Computed values

With optB88-vdW//rev-vdW-DF2, we obtain for the surface reaction cyclo[CCH(O)CH₂CH₂CCHCH₂CH₂](ads) → cyclo[CCH(O)CH₂CH₂CCHCH₂CH](ads) + H(ads) on Ir(111) (remark: the same calculation in rev-vdW-DF2 missed its lab check) a reaction barrier measured from the adsorbed reactant of 0.24 eV.